DFT results

formula	case	theory	remark	ionization energy shift with respect to the bare film (referenced to the bulk band edge, average of both faces) [eV]
substrate-free ZrO₂ film 8 cation layers thick, cut parallel to the (1̄01) plane of the monoclinic P21/c crystal	adsorbate density 5 H₂O/35 Å² on each face	one-shot HSE06 on r2SCAN+rVV10 orbitals and geometries	not checked against measurements; some molecules are loosely bound and turn easily; sensitive to the arrangement of H	-0.44
vacuum-separated HfO₂ (110) slab containing 6 cation planes and constructed from the tetragonal structure (space group P42/nmc)	hkl in the 3.6 × 3.6 × 5.2 Å cell setting, 4 H₂O/26 Å² adsorbed on each face	HSE06 on r2SCAN+rVV10 geometries	not checked against measurements; some molecules are loosely bound and turn easily; the bare film was held to its symmetry; sensitive to the arrangement of H	-1.69
slab model of the orthorhombic Pbcn Hf₀.₅Zr₀.₅O₂ (001) surface (free-standing, 6 cation layers)	5.0 x 5.7 x 5.2 Å reference cell for hkl, interleaved Hf and Zr planes, top and bottom surfaces each with 2 H₂O adsorbed per 28 Å² cell	one-shot HSE06 on r2SCAN+rVV10 orbitals and geometries	not checked against measurements; sensitive to the arrangement of H	-0.48
suspended 6-cation-layer-thick TiO₂ membrane cut parallel to the (001) plane of anatase (I41/amd)	2×2 supercell, 3 H₂O adsorbed on each surface per 57 Å² cell	one-shot HSE06 on r2SCAN+rVV10 orbitals and geometries	not checked against measurements; sensitive to the arrangement of H	-0.09